Calculated properties

Within RPBE, Ru at the Σ5 (001) twist grain boundary in fcc Rh (one solute atom per 0.72 nm²) (remark: only its sign in r2SCAN was checked against measurements) is found to have a Rice-Wang change in the work of separation per solute atom (negative if embrittling) (solute at its most stable site on either fracture surface) of -0.04 eV.

Within transition-state theory on ωB97M-V//r2SCAN+rVV10, the reaction [CHO2]* + Ru(tmm)(CO)3 → [CHO2]Ru(tmm)(CO)2* + CO (Ru(tmm)(CO)3 = tricarbonyl(trimethylenemethane)ruthenium) at a full inhibitor layer of HCOOH (bound by HCOOH + OH* → CHO2* + H2O; 1.4 per nm²) on methylated amorphous SiO$_{2}$ with 2.8 × 10¹⁴ Si-CH$_{3}$/cm² and 1.4 × 10¹⁴ OH/cm² (SiOCH model) (in-plane cell area 1.45 nm², pressure of the gas 10 Pa) (remark: not checked against measurements; an unconfirmed saddle; one patch of a glass that a learned potential made; the slab may have a lower form; with estimated vibrations) is found to have a log10 of the rate constant of the reaction from the adsorbed state in s⁻¹ (250 °C) of -5.2.

Within DFT (PBEsol), polar orthorhombic (Pca21) HfO$_{2}$ with Ba on 3.12% of the cation sites and compensating vacancies on 1.56% of the O sites (biaxially strained (0%) (111) film, single Hf$_{31}$BaO$_{63}$ SQS, coherent polarization reversal by exchange of the polar and nonpolar spacer layers) (remark: not checked against measurements; another path to the same state is lower) is found to have a switching barrier of 83.8 meV per formula unit.

Within scalar-relativistic r2SCAN, a two-atom system of uncharged Al and Sb in free space (for the lowest-energy unrestricted determinant found) (remark: the basis may hold a barely bound electron too tightly) is found to have a net number of unpaired spins (0.4 Å apart) of 2.